r2SCAN+rVV10 gives the (100) surface of CaRuSn (P4/nmm) (13.5 Å film) (remark: doubtful: it includes the strain energy of another functional's geometry) a surface energy per unit area of 1.4 J/m2.